Calculated properties

Sc8C2N3 [C2/m], (110) surface, ending in 2 Sc over CN by DFT-r2SCAN → direction-averaged surface stress (tensile positive) 1.1 N/m
(1-10) Mo₄Gd₂O₁₅ surface [P-1], outermost layer O, subsurface Gd and O by DFT-r2SCAN → direction-averaged surface stress (tensile positive) 0.5 N/m
(111) pyrite-type rhodium diselenide surface [Pa-3], outermost layer 3 Se, subsurface Se by DFT-r2SCAN → direction-averaged surface stress (tensile positive) 1.7 N/m
C11H11NO5Zn [P-1], (10-2) surface, ending in H (out of COH2) over CH2 (out of C5H3), half a plane of H, O (out of O2H), half a plane of H, OH (out of O2H), half a plane of H, N, C4H (out of C5H3), C, ZnCH, O, 3 C, COH (out of COH2) and H by r2SCAN+rVV10 → direction-averaged surface stress (tensile positive) 0.0 N/m
(10-10) Pd₂MgLaGe₂ surface [P-3m1], outermost layer a half-occupied layer of LaMg, subsurface PdGe by DFT-r2SCAN → direction-averaged surface stress (tensile positive) 0.6 N/m
LaRh2Sn4 [Pnma], (001) surface, ending in Sn over Rh (out of RhSn), half a plane of La, Sn (out of RhSn), Sn, Sn and 2 Rh by DFT-r2SCAN → direction-averaged surface stress (tensile positive) 1.3 N/m
(10-11) CrTlTe₂ surface [P-3m1], outermost layer a half-occupied layer of Te, subsurface a half-occupied layer of Cr, a half-occupied layer of Te and Tl by r2SCAN+rVV10 → direction-averaged surface stress (tensile positive) 0.6 N/m
(100) Fe₄ScSi₂ surface [Pnnm], outermost layer a half-occupied layer of Sc, subsurface Fe by DFT-r2SCAN → direction-averaged surface stress (tensile positive) 1.0 N/m
MnAl2Si [P63/mmc], (0001) surface, ending in Al over MnSi by DFT-r2SCAN → direction-averaged surface stress (tensile positive) 0.4 N/m
Y5Ge3O [P63/mcm], (10-10) surface, ending in Ge over Y by DFT-r2SCAN → direction-averaged surface stress (tensile positive) 1.2 N/m
(011) Ba₂SiP₂ surface [P2₁/c], outermost layer Ba, subsurface BaP by r2SCAN+rVV10 → direction-averaged surface stress (tensile positive) 0.4 N/m
EuIn2P2 [P63/mmc], (10-10) surface, ending in In (out of InP) over P (out of InP) and Eu by r2SCAN+rVV10 → direction-averaged surface stress (tensile positive) 0.5 N/m
(100) Al₉Ir₃Ca₂ surface [Cmcm], outermost layer CaIrAl₂, subsurface Al by DFT-r2SCAN → direction-averaged surface stress (tensile positive) 1.7 N/m
(110) IrCuO₄ surface [Cmmm], outermost layer a half-occupied layer of Cu, subsurface O by DFT-r2SCAN → direction-averaged surface stress (tensile positive) -1.6 N/m
(10-11) Rh₃Y₂Ge surface [R-3m], outermost layer a half-occupied layer of Rh, subsurface Y by DFT-r2SCAN → direction-averaged surface stress (tensile positive) 2.9 N/m
B2 CoAl [Pm-3m], (110) surface, ending in CoAl over CoAl by DFT-r2SCAN → direction-averaged surface stress (tensile positive) 2.0 N/m
YbNi [Pnma], (100) surface, ending in Yb over Ni by DFT-r2SCAN → direction-averaged surface stress (tensile positive) 1.4 N/m
rubidium tetrachloromanganate(II) [I4/mmm], (001) slab, outermost layer Cl, subsurface Rb by r2SCAN+U+rVV10 → direction-averaged surface stress (tensile positive) 0.1 N/m
(001) Rh₂SrP₂ surface [I4/mmm], outermost layer a half-occupied layer of Sr, subsurface P by DFT-r2SCAN → direction-averaged surface stress (tensile positive) 0.9 N/m
CuNbTe2 [P21/m], (10-2) surface, ending in Te (out of CuTe) over Cu (out of CuTe) and Nb by DFT-r2SCAN → direction-averaged surface stress (tensile positive) 0.5 N/m
(10-1) Bi₂Ba₂O₅ surface [P2₁/c], outermost layer BaO, subsurface Bi by DFT-r2SCAN → direction-averaged surface stress (tensile positive) 0.1 N/m
(10-10) IrLi₂Si₃ surface [P6₃/mmc], outermost layer Li₂Si, subsurface 2 Si by DFT-r2SCAN → direction-averaged surface stress (tensile positive) 0.2 N/m
(10-1) La₆As₅Te surface [C2/m], outermost layer La, subsurface La₄As₅Te by r2SCAN+rVV10 → direction-averaged surface stress (tensile positive) 1.1 N/m
(0001) Nb₂HfC₃ surface [P-3m1], outermost layer a half-occupied layer of Hf, subsurface C by DFT-r2SCAN → direction-averaged surface stress (tensile positive) 1.3 N/m